First-principles data

Crystal	Case	Theory	Remark	Minimum E_seg with respect to an equivalent bulk Al₃Sc site (negative if bound) [eV]
P substituting for Sc at the Σ5 (310)[001] symmetric tilt grain boundary in L12 Al3Sc	0.95 solute atoms per nm²	RPBE	not checked against measurements	-1.36